First-principles data

Formula, Space group, Theory, Remark, Result
tetragonal Zr₆AuAl, "P4/mmm, No. 123", r2SCAN, -, electric field gradient Vzz at Al -0.30 ×10²¹ V/m²; EFG asymmetry parameter η at the Al site 0.00; size of the Al NMR quadrupolar coupling CQ 1.06 MHz; highest-frequency Al NQR line 0.317 MHz
SrPdZrS3, P21/m, r2SCAN, -, bulk modulus B0 70 GPa
tetragonal ordered Cs₁.₅Rb₀.₅Po, "P4̄m2, No. 115", r²SCAN+SOC, -, valence-band spin splitting Δv 1 meV; spin splitting of the conduction band 0.00 meV
tetragonal V₅MoSi₂, "P4̄m2, No. 115", r2SCAN, -, formation energy from the elements -0.5 eV atom⁻¹
orthorhombic Y₃Ir, "Pnma, No. 62", r2SCAN, -, "unscreened plasma frequency 1.72 eV; root-mean-square Fermi velocity 1.75 ×10⁵ m/s; figure of merit ρ0λ 32.6 ×10⁻¹⁶ Ω m²; smallest principal plasma frequency 1.63 eV; ωp,max 1.88 eV; ρλ product along the best axis 29.7 ×10⁻¹⁶ Ω m²"
orthorhombic Ca₂RhIrGe₂, "Ibam, No. 72", r2SCAN, -, lightness (L*) 74; a* (CIELAB colour) -4; CIELAB b* 10; metric chroma C*ab 11
monoclinic Sr₂SnSe₃, "C2/c, No. 15", r²SCAN+rVV10, -, effective mass of holes in the b direction 0.20 m₀; effective mass of holes at 3° to the a-axis 4.2 m₀; mh* (3° from c*) 11 m₀
monoclinic Ge(BF₄)₂, "C2/m, No. 12", r²SCAN+rVV10, elastically unstable, stiffness coefficient c46 -17.0 GPa
monoclinic V₃WO₄(PO₄)₄, "P2, No. 3", HSE06, -, calculated bandgap 0.0 eV
triclinic Ag₄InF₇, "P1̄, No. 2", r2SCAN, -, stiffness coefficient c44 7.1 GPa; stiffness coefficient c55 25.6 GPa; stiffness coefficient c66 5.2 GPa; stiffness coefficient c14 -0.8 GPa; stiffness coefficient c15 27.0 GPa; stiffness coefficient c16 -1.1 GPa
rhombohedral bismuth triiodide, -, r²SCAN+rVV10, -, stiffness coefficient c15 2.3 GPa
triclinic HgSc(CO₃)₂, "P1̄, No. 2", r2SCAN, -, modulus of elasticity in shear 33.4 GPa; Young's modulus E 87.8 GPa; lateral contraction ratio ν 0.32; ρ 4.94 g/cm³; bulk modulus 68.0 GPa; universal anisotropy factor AU 2.6
monoclinic MnTh₂Se₅, "C2/c, No. 15", r²SCAN+rVV10, -, Se 4p-band center vs. VBM (occupied states) -2.80 eV
ZnSnF6, P-31c, HSE06, -, calculated Eg (direct) 6.35 eV; calculated Eg (with SOC) 6.35 eV; calculated spin-orbit-corrected direct band-gap energy 6.35 eV
tetragonal Cu₃Te₂, "P4mm, No. 99", r2SCAN, -, bulk resistivity times mean free path along the axis where the product is largest 29.7 ×10⁻¹⁶ Ω m²
Na8Si7O18, R-3m, HSE06, -, calculated bandgap 6.5 eV